transition-state theory on r2SCAN+rVV10 predicts that the reaction HfCp(NMe2)3 → C11H22HfN3* + H* (by C-H scission; HfCp(NMe2)3 = (cyclopentadienyl)tris(dimethylamido)hafnium) at a full inhibitor layer of ethanol (bound by EtOH → C2H5O* + ½ H2; 4.7 per nm²) on bare Cu(111) (1.48 nm² cell, gas at 10 Pa) (remark: not checked against measurements; a product has no bond to the surface, and might desorb; assumes that the H is carried off; the inhibitors move aside, over an unknown barrier; with estimated vibrations) has a log10 of the net rate per site in s⁻¹ at 150 °C, for this reaction in the absence of competing ones of -9.9, a log10 of the net rate per site in s⁻¹ at 250 °C, for this reaction in the absence of competing ones of -8.5 and a log10 of the net rate per site in s⁻¹ at 350 °C, for this reaction in the absence of competing ones of -7.5.
r²SCAN predicts that the complex formed by a substitutional Mg impurity at the Zn site and a substitutional Sn impurity at the Ga site (Mg_Zn–Sn_Ga) in InGaZnO4 in No. 10 (Ga and Zn ordered in rows, charge +1, atom: Mg with 5 O at 1.94 to 2.22 Å, part of the defect) has a ground-state Bader charge of Mg of 1.67 e.
PBEsol ΔSCF on r2SCAN+rVV10 geometries gives a surface O atom (bonded to Si, and to Hf of the adsorbate; 0.3 Å below the adsorbate-free surface's top heavy atom) beside the adsorbed product of the step O-HfBr3* + H2S → O-HfBr2(SH)* + HBr (earlier: HfBr4 binds at O-H and loses Br as HBr) on (101) face of alpha-cristobalite SiO2 carrying 4.9 hydroxyls per square nanometre as single silanols (0.61 nm⁻² coverage) (remark: its lab check passed, but had no case like this; the product may have lower forms) a binding energy E_b of the oxygen 1s level with respect to the vacuum level of the surface without adsorbates (calibrated to one measured line) of 537.16 eV and an O 1s binding energy shift relative to the substrate peak of -0.79 eV.
ωB97X-D3(BJ) predicts that gaseous CF3Cl⁺ (doublet, cation of: chlorotrifluoromethane) has a C Hirshfeld charge of 0.44 e, a per-atom F Hirshfeld charge of 0.10 e, a Cl Hirshfeld charge of 0.27 e, a C Hirshfeld spin population of 0.00, a Hirshfeld spin population on each F atom of 0.00 and a Cl Hirshfeld spin population of 1.00.
CCSD(T)//ωB97X-D3(BJ) predicts that the gas-phase dissociative electron attachment e⁻ + CH2=CHCN → C2H3⁻ + CN (parent molecule: acrylonitrile) (remark: not checked against measurements) has an E_th (thermochemical, 0 K) of 4.94 eV.
rev-vdW-DF2 predicts that the reaction CH3N(CH3)CH2CHN(CH2)CH2* → CH2CHN(CH2)CH2* + N(CH3)2* on Si-terminated NiSi2(111) has a C-N bond length in the transition state (breaking bond) of 2.14 Å, a ν_imag of the transition state (magnitude, slab frozen) of 378 cm^-1, a net atomic Bader charges summed over the adsorbate in the transition state of -1.45 e and a change in forward activation energy on including zero-point energy of -0.08 eV.
rev-vdW-DF2//r2SCAN+rVV10 predicts that the etch step (*Si)SiBr3 + HBr(g) → *SiH + SiBr4(g) (HBr breaking the last Si-Si back bond; once the site has reacted with 2 HBr) on (100) silicon with a 2×1 dimer reconstruction and every dimer atom singly H-terminated (periodic slab with a lateral area of 1.18 nm²) (remark: r2SCAN+rVV10 missed its lab check on barriers; a lower path may exist; may include the relief of strain in an etched pit) has a reverse activation energy relative to the adsorbed products of 2.60 eV.
r²SCAN predicts that an In atom (bonded to 7 O; to 6 O without the defect; 3.21 Å from the defect) at interstitial H (charge -1; as a hydroxyl; nearest metals In at 2.4 Å, In at 2.5 Å, In at 2.5 Å, In at 2.6 Å and In at 3.1 Å) in amorphous In-Ga-Zn oxide (In:Ga:Zn = 10:1:1) (remark: such values missed their lab check, which had only other elements; a learned potential made the glass; it may ionize in a larger cell; metals trap two of the electrons, and in HSE06 such forms are almost never as stable as charge +1; includes a lasting rearrangement of the glass) has a ¹¹⁵In nuclear quadrupole coupling constant (C_Q) of 248 MHz and a η (EFG) of 0.83.
GGA-PBEsol gives the [010] step on the (100) surface of Rh in No. 225 (6-fold coordinated Rh atom (neighbors within 3.20 Å) on the stepped (501) surface with 9.4 Å wide terraces and unreconstructed single-layer steps) an atomic shift from the bulk-truncated position perpendicular to the vicinal plane (positive toward the vacuum) of -0.14 Å, an average bond length change relative to bulk of -2.7 % and an occupied d-band center relative to the Fermi level of -2.17 eV.
r2SCAN on r2SCAN+rVV10 geometries gives the reaction Si-N + NH3 → Si-NH2 + H-N of one molecule with one Si-N bond in silicon-rich amorphous SiN:H network in which H makes up 13% of the atoms (Si52N56H16 cell) (min. found across such bonds) (remark: barely checked against measurements; the glass is a bond-switching model; probably about 0.2 eV too low, to judge by coupled cluster on molecules) a saddle-point energy (isolated molecule + pristine glass taken as zero) of 0.27 eV.
DD-PBE0 on HSE06 geometries predicts that a substitutional Co impurity at the Zn site (Co_Zn) in wurtzite ZnO (charge 0, spin 3/2, about C3v symmetry, nucleus: Co with 4 O at 1.97 to 1.99 Å, part of the defect and with the most spin) has a site spin magnetisation (Voronoi-cell integration) of 2.719 electrons.
harmonic transition-state theory on RPBE//rev-vdW-DF2 predicts that H atom transfer from adsorbed CH3NHCH to the Si-terminated CoSi2(111) surface, leaving CH3NHC* has a log10 of the forward rate constant in s⁻¹ at 200 °C of 6.7, a log10 of the forward rate constant in s⁻¹ at 300 °C of 8.0, a log10 of the forward rate constant in s⁻¹ at 400 °C of 9.0 and a log10 k_b (s⁻¹ per site, unit coverages) at 300 °C of 5.7.